First-principles data

At the harmonic transition-state theory on r2SCAN+rVV10//rev-vdW-DF2 level, *NH3 + *O → *NH2 + *OH on the mixed Al/Ru-terminated RuAl(110) surface (remark: the same calculation in rev-vdW-DF2 missed its lab check on barriers; the barrier may be too low, as DFT didn't follow the whole path; the slab's lower magnetic state isn't used) shows a log₁₀(k1/s⁻¹), forward step, per site with θ = 1 for each adsorbed reactant, T = 200 °C of 0.2, a log₁₀(k1/s⁻¹), forward step, per site with θ = 1 for each adsorbed reactant, T = 300 °C of 2.2, a log₁₀(k1/s⁻¹), forward step, per site with θ = 1 for each adsorbed reactant, T = 400 °C of 3.7 and a log10 of the reverse rate coefficient in s⁻¹ per surface site at 300 °C, for unit coverages of the reacting species of 6.4.

According to harmonic transition-state theory on optB88-vdW//rev-vdW-DF2, Rh(CH2CHCH2)(CO)(ads) → Rh(CH2CHCH2)(ads) + CO(ads) on Rh(100) (remark: the same calculation in rev-vdW-DF2 missed its lab check on barriers) has a 200 °C forward rate constant, log10(k/s⁻¹) of 10.0, a 300 °C forward rate constant, log10(k/s⁻¹) of 10.4, a 400 °C forward rate constant, log10(k/s⁻¹) of 10.7 and a log10 of the reverse rate coefficient in s⁻¹ per surface site at 300 °C, for unit coverages of the reacting species of 9.9.

At the harmonic transition-state theory on RPBE//rev-vdW-DF2 level, the reaction NiCp(NO)* → Ni(cyclo[CCHCHCHCH])(NO)* + H* on Al/Ni-terminated NiAl(110) precovered with 4.3 C2H5 per nm² (cell cross-section 0.94 nm^2) (remark: the layer rearranges into a higher form than its reference, and a lower one may exist; the barrier may be too high, as the path starts above the reactants' lowest state; may be too fast, as any rise to the separated fragments isn't counted; the reactant is unbound in this method, so this means little) shows a 200 °C forward rate constant, log10(k/s⁻¹) of -7.6, a 300 °C forward rate constant, log10(k/s⁻¹) of -4.0 and a 400 °C forward rate constant, log10(k/s⁻¹) of -1.5.

At the harmonic transition-state theory on r2SCAN+rVV10//rev-vdW-DF2 level, the step O3* → O2* + O* on DMPD-precovered Ru(10-15) (1.2 DMPD/nm²) (1.69 nm² cell, dmpd: 2,4-dimethylpentadienyl) (remark: the same calculation in rev-vdW-DF2 missed its lab check on clean surfaces' barriers; an adsorbed state may be short-lived; it may split as it lands; no saddle was found on the path) shows a 200 °C forward rate constant, log10(k/s⁻¹) of 13.0, a 300 °C forward rate constant, log10(k/s⁻¹) of 13.1, a 400 °C forward rate constant, log10(k/s⁻¹) of 13.1 and a log10 of the reverse rate coefficient in s⁻¹ per surface site at 300 °C, for unit coverages of the reacting species of -17.1.

At the harmonic transition-state theory on RPBE//rev-vdW-DF2 level, the reaction MoH2(EtCp)2* → MoH(EtCp)2* + H* on Mo(110) precovered with 9.1 NH per nm² (cell cross-section 1.75 nm^2) (remark: the layer rearranges into a higher form than its reference, and a lower one may exist; an adsorbate's ring lies on the surface, and has nearly left its metal; the layer has a lower arrangement that the search missed; the barrier may be far too high, as the path may not begin at the reactant's lowest pose; may be too fast, as any rise to the separated fragments isn't counted; the reactant is unbound in this method, so this means little) shows a 200 °C forward rate constant, log10(k/s⁻¹) of 11.4, a 300 °C forward rate constant, log10(k/s⁻¹) of 11.7 and a 400 °C forward rate constant, log10(k/s⁻¹) of 11.9.

According to harmonic transition-state theory on r2SCAN+rVV10//rev-vdW-DF2, the reaction CH3O* → CH3* + O* on Ir(100) (remark: the same calculation in rev-vdW-DF2 missed its lab check on barriers) has a 200 °C forward rate constant, log10(k/s⁻¹) of -4.8, a 300 °C forward rate constant, log10(k/s⁻¹) of -1.6, a 400 °C forward rate constant, log10(k/s⁻¹) of 0.6 and a log10 of the reverse rate coefficient in s⁻¹ per surface site at 300 °C, for unit coverages of the reacting species of -4.8.

At the harmonic transition-state theory on rev-vdW-DF2 level, the reaction Hf(CH3O)(MeCp)2(CH3)* → Hf(CH3O)(MeCp)2* + CH3* on Hf/N-terminated HfN(100) (remark: this method missed its lab check on barriers; DFT didn't follow the whole path) shows a 200 °C forward rate constant, log10(k/s⁻¹) of 3.4, a 300 °C forward rate constant, log10(k/s⁻¹) of 4.9, a 400 °C forward rate constant, log10(k/s⁻¹) of 6.0, a log10 of the reverse rate coefficient in s⁻¹ per surface site at 300 °C, for unit coverages of the reacting species of 3.6 and a log10 of the reaction probability per incident gas molecule at 300 °C of 0.0.

According to harmonic transition-state theory on rev-vdW-DF2, cleavage of iodine from surface-bound AlCl2I, with AlCl2 and I both staying adsorbed, on Ni2Al3(10-11) terminated by aluminum (remark: this method missed its lab check on barriers) has a 200 °C forward rate constant, log10(k/s⁻¹) of 10.0, a 300 °C forward rate constant, log10(k/s⁻¹) of 10.5, a 400 °C forward rate constant, log10(k/s⁻¹) of 10.9, a log10 of the reverse rate coefficient in s⁻¹ per surface site at 300 °C, for unit coverages of the reacting species of 10.0 and a log10 of the reaction probability per incident gas molecule at 300 °C of 0.0.